With r2SCAN, we obtain for Hf2TiN4 (space group Cmc21) a magnetic moment per atom of 0.00 μ_B/atom.